First-principles data

compound, symmetry, case, functional, remark, ω_max(Γ) [cm^-1]
Zn6Cu2Ag2LuLa, Imm2, (010) plane strained biaxially by +1.6%, DFT (PBEsol), without LO-TO splitting, 237
CaBi2, P21/m, on the lattice of CaSb2, MACE-MPA-0 (machine-learned potential), without LO-TO splitting, 183
GaZnRhMg, F-43m, -, hybrid DFT (HSE06), without LO-TO splitting, 291
PbTiBa2O6, Fm-3m, -, DFT (PBEsol), without LO-TO splitting, 730